SrAl4O7 (space group C2/c), Ni substituting for Al (site 1 of 2), 1 in 8 by r2SCAN+rVV10 -> energy of substitution 6.60 eV
Si6CSn4Ge (space group P1), As substituting for Sn (site 2 of 4), 1 in 12 by PBEsol -> energy of substitution 0.31 eV
Ni3Cu3S8 (space group R-3m), gold replacing copper (Au(Cu)) (6-fold site), 1 of 6 replaced by MACE-MPA-0 (machine-learned potential) -> energy of substitution 0.67 eV
Sc4Pt2PdAg (space group R-3m), hafnium replacing scandium (Hf(Sc)) (8-fold site), 1 of 16 replaced by r2SCAN+SOC (remark: doubtful: it includes the strain energy of another functional's geometry) -> energy of substitution 0.60 eV
MgCd2S3 (space group P3m1), nitrogen replacing sulfur (N(S)) (site 1 of 6), 1 of 18 replaced by PBEsol -> energy of substitution 3.58 eV
NbAs2 (space group C2/m), Mn substituting for Nb, 1 in 16 by r2SCAN -> energy of substitution 1.99 eV
Cu3Au-type Ni3Sn, tungsten replacing tin (W(Sn)), 1 of 8 replaced by r2SCAN (remark: doubtful) -> energy of substitution 0.12 eV
Ir2Ga (space group P2/m), Pd substituting for Ir (next to 6 Ga and 7 Ir), 1 in 16 by r2SCAN -> energy of substitution -0.38 eV
Pt3Al (space group P4/mbm), Zr substituting for Al, 1 in 8 by r2SCAN -> energy of substitution -1.14 eV
Cd3HgSe2Te2 (space group Amm2), P substituting for Te, 1 in 8 by r2SCAN -> energy of substitution 1.57 eV
MgV2O4 (space group I41/amd), ruthenium replacing vanadium (Ru(V)), 1 of 8 replaced by HSE06 (remark: doubtful: it includes the strain energy of another functional's geometry) -> energy of substitution 4.60 eV
Cs2SiF6 (space group Fm-3m), boron replacing silicon (B(Si)), 1 of 4 replaced by LDA -> energy of substitution 7.84 eV
V2CrS4Se2 (space group P3m1), phosphorus replacing selenium (P(Se)) (site 2 of 2), 1 of 8 replaced by BEEF-vdW (remark: doubtful) -> energy of substitution 1.04 eV
inverse perovskite Ca3TlN, cadmium replacing calcium (Cd(Ca)), 1 of 24 replaced by HSE06 (remark: doubtful) -> energy of substitution 1.29 eV
AlB2-type TiB2 (space group P6/mmm), calcium replacing titanium (Ca(Ti)), 1 of 8 replaced by r2SCAN -> energy of substitution 4.18 eV
KAuC2 (space group P4/mmm), cadmium replacing gold (Cd(Au)), 1 of 8 replaced by PET-OMat-S (machine-learned potential) -> energy of substitution 0.87 eV
pyrite-type PtP2, tellurium replacing phosphorus (Te(P)), 1 of 32 replaced by PET-OMat-S (machine-learned potential) -> energy of substitution 1.56 eV
wurtzite GaAs (space group P63mc), In substituting for Ga, 1 in 18 by SevenNet-0 (machine-learned potential) -> energy of substitution 0.33 eV
A15 Mo3Sn (space group Pm-3n), germanium replacing molybdenum (Ge(Mo)), 1 of 24 replaced by PBEsol -> energy of substitution 1.28 eV
HfZr3Sb2P2 (space group P3m1), bromine replacing phosphorus (Br(P)) (next to 3 Hf and 3 Zr), 1 of 8 replaced by HSE06 -> energy of substitution 3.09 eV
mitrofanovite Pt3Te4, aluminum replacing platinum (Al(Pt)) (next to 3 Pt and 3 Te), 1 of 12 replaced by MS-PBEl (remark: doubtful: it includes the strain energy of another functional's geometry) -> energy of substitution 0.45 eV
Mg2TeCl2 (space group R-3m), antimony replacing tellurium (Sb(Te)), 1 of 7 replaced by HSE06+D3(BJ) (remark: doubtful: it includes the strain energy of another functional's geometry) -> energy of substitution 2.02 eV
Pb4Sn2S3Te3 (space group P3m1), lithium replacing tin (Li(Sn)) (next to 3 S and 3 Te), 1 of 6 replaced by r2SCAN+rVV10 -> energy of substitution -1.25 eV
CoPt2Al (space group P4/mmm), cadmium replacing aluminum (Cd(Al)), 1 of 8 replaced by r2SCAN (remark: doubtful: the cells may be in different spin or electronic states, so their differences needn't come from the stated change) -> energy of substitution 1.54 eV